Calculated properties

amorphous-phase InGaZnO4, In atom (with a share of the trapped electrons; neighbours O at 2.17, 2.28 and 2.34 Å; nearest metal In at 2.97 Å; 3.02 Å from the defect) at interstitial H (charge -1; as a hydroxyl; nearest metals Ga at 2.5 Å, Ga at 2.5 Å, Ga at 2.8 Å, Ga at 2.9 Å and In at 3.0 Å) / HSE06 on r2SCAN geometries (remark: such values missed their lab check, which had only other elements; a learned potential made the glass; metals trap two of the electrons, and in HSE06 such forms are almost never as stable as charge +1; includes a lasting rearrangement of the glass) / C_Q(¹¹⁵In) -357 MHz / EFG tensor asymmetry 0.61